First-principles data

r2SCAN-L gives GeNbNi (Pnma, #62) a density of electronic states g(E) within roughly 0.4 eV on either side of the Fermi level of 0.621 states/eV per atom. DFT (r2SCAN) predicts that a neutral Ba antisite on the Al site (5-fold site) in Al6AuBa (P4/mmm, #123) (supercell size: 32 atoms) has a density of electronic states g(E) within roughly 0.4 eV on either side of the Fermi level of 0.304 states/eV per atom. DFT (PBEsol) predicts that Ca4Pt3 (R-3m, #166) has a density of electronic states g(E) within roughly 0.4 eV on either side of the Fermi level of 0.344 states/eV per atom. r2SCAN+SOC gives a neutral Pt vacancy (10-fold site) in Pt3Ni5GeSi3 (Pm) (24-atom cell) a density of electronic states g(E) within roughly 0.4 eV on either side of the Fermi level of 0.259 states/eV per atom. BEEF-vdW gives Mn2Ti3 (P4/mmm, #123) a density of electronic states g(E) within roughly 0.4 eV on either side of the Fermi level of 1.256 states/eV per atom, a spin polarisation in the vicinity of the Fermi level of -22.42 % and a maximum local spin moment of 0.885 μ_B. HSE03 predicts that substitutional Sb on the Pt site in fluorite-type Al2Pt (1/16 substitution) has a density of electronic states g(E) within roughly 0.4 eV on either side of the Fermi level of 0.323 states/eV per atom. MS1 predicts that CScSeY (P63mc, #186) has a density of electronic states g(E) within roughly 0.4 eV on either side of the Fermi level of 0.052 states/eV per atom. hybrid DFT (HSE06) predicts that a neutral vacancy on the Ir sublattice (site 2 of 2) in Al4CuIr3 (P4/mmm, #123) (supercell size: 32 atoms) has a density of electronic states g(E) within roughly 0.4 eV on either side of the Fermi level of 0.173 states/eV per atom.